zinc-blende gallium(III) arsenide, Ir(Ga), neutral charge state by DFT (PBEsol) (remark: rough, as its electronic state depends on the k-points; the force constants are rough; sensitive to a small gap between the defect's levels) -> on-site force constant of Ir (softest direction) 15.1 eV/Å², on-site force constant of Ir (intermediate direction) 16.6 eV/Å², on-site force constant of Ir (stiffest direction) 17.7 eV/Å²